First-principles data

Compound & Symmetry & Theory & Result \\
\hline
La₃Fe₂Ge₂N₃ & I4/mmm & DFT (r2SCAN) & single-crystal elastic constant C11 180 GPa; single-crystal elastic constant C12 99.6 GPa; single-crystal elastic constant C13 80.6 GPa; single-crystal elastic constant C33 262 GPa; single-crystal elastic constant C44 69.7 GPa; single-crystal elastic constant C66 72.0 GPa \\
V₅W₄Ru & P4/mmm & DFT (r2SCAN) & bulk resistivity times mean free path along the axis where the product is largest 12.8 ×10⁻¹⁶ Ω m² \\
Ba₆IrAg₃ & P2₁/c & DFT (r2SCAN) & electron occupation of the 5p subshell per barium atom 6.0; occupied Ba 5p band center relative to the Fermi level -14.25 eV; electron occupation of the 5d subshell per iridium atom 8.9; occupied Ir 5d band center relative to the Fermi level -1.99 eV; electron occupation of the 4d subshell per silver atom 9.9; occupied Ag 4d band center relative to the Fermi level -4.86 eV \\
Tl₂CdGeO₄ & Pmn2₁ & r2SCAN+rVV10 & hole effective mass along the a axis 0.47 m₀; hole mass parallel to the c-axis 1.0 m₀; b-axis hole mass mh,b 3.4 m₀ \\
CrRh₃Zn₂ & Cmmm & DFT (r2SCAN) & Bader volume averaged over Cr sites 9.6 Å³; Bader volume averaged over Rh sites 16.4 Å³; Bader volume averaged over Zn sites 10.6 Å³ \\
La₃Mg₃Ir₂Au & P6̄2m & DFT (r2SCAN) & electron occupation of the 5d subshell per gold atom 9.7; occupied Au 5d band center relative to the Fermi level -5.24 eV \\
Au₈Sn & Immm & DFT (r2SCAN) & density of states at the Fermi level 0.32 per eV per atom \\
BaNb2N4 & Cc & DFT (r2SCAN) & formation energy per atom -1.16 eV atom⁻¹ \\
Ni₅HfO₄(BO₃)₂ & Pnma & r2SCAN+U & main component Vzz of the EFG tensor at Hf 28.4 ×10²¹ V/m²; EFG asymmetry parameter η at the Hf site 0.59; absolute value of the nuclear quadrupole coupling constant of hafnium 2317 MHz; highest zero-field quadrupole resonance frequency of the Hf nuclei 478 MHz \\
ZrNbMoIr & F4̄3m & DFT (r2SCAN) & absorptive part of the interband relative permittivity at 3 eV 26; absorptive part of the interband relative permittivity at 5 eV 15 \\
MnH₂P₃O₁₀·2H₂O & P2/c & r2SCAN+U+rVV10 & shortest H–O bond length 0.97 angstrom; shortest P–O bond length 1.49 angstrom; shortest Mn–O bond length 1.91 angstrom \\
BaPdAuIn₂ & P4/nmm & DFT (r2SCAN) & main component Vzz of the EFG tensor at Ba 0.56 ×10²¹ V/m²; EFG asymmetry parameter η at the Ba site 0.00; absolute value of the nuclear quadrupole coupling constant of barium 3.19 MHz; highest zero-field quadrupole resonance frequency of the Ba nuclei 1.59 MHz; main component Vzz of the EFG tensor at Pd 7.87 ×10²¹ V/m²; EFG asymmetry parameter η at the Pd site 0.00 \\
YMn2Pd9 & P4/mmm & DFT (r2SCAN) & maximum local spin magnetic moment μ_spin within a sphere 4.19 μ_B \\
Sc₃CSbN & P3̄m1 & DFT (r2SCAN) & spectral reflectance R(λ) at 450 nm 39 %; spectral reflectance R(λ) at 550 nm 50 %; spectral reflectance R(λ) at 633 nm 53 %; spectral reflectance R(λ) at 650 nm 53 % \\
Au₃Bi₅Sb & P31m & r2SCAN+rVV10 & bulk modulus B 56 GPa \\
AgCu(SeO₄)₂ & P1̄ & DFT (r2SCAN) & single-crystal elastic constant C44 35.8 GPa; single-crystal elastic constant C55 36.3 GPa; single-crystal elastic constant C66 26.3 GPa; single-crystal elastic constant C14 2.9 GPa; single-crystal elastic constant C15 25.1 GPa; single-crystal elastic constant C16 11.2 GPa \\